Computed values

Calculations on gaseous FeCpCl(CO)2 (name: dicarbonylchloro(cyclopentadienyl)iron) with binary-encounter-Bethe (BEB) theory on Hartree-Fock orbitals with an ωB97M-V threshold (remark: not checked against measurements; Hartree-Fock's electronic state may differ from DFT's) yield a Maxwellian-averaged ionization rate coefficient at an electron temperature of 2 eV of 1e-15 m³/s, a Maxwellian-averaged ionization rate coefficient at an electron temperature of 3 eV of 5.9e-15 m³/s, a Maxwellian-averaged ionization rate coefficient at an electron temperature of 5 eV of 3.1e-14 m³/s and a Maxwellian-averaged ionization rate coefficient at an electron temperature of 10 eV of 1.5e-13 m³/s.